Calculated properties

H-decorated P_C near the interface of SiO2 on 4H-SiC(11-20), interface 1, depth 2.1 Å on the 4H-SiC side
functional: DFT (r2SCAN)
remark: one site in one model; one charge is only metastable; the same calculation in HSE06 missed its lab check
thermodynamic transition level ε(0/-1) relative to the 4H-SiC valence band maximum: 3.51 eV
thermodynamic transition level ε(0/-2) relative to the 4H-SiC valence band maximum: 2.98 eV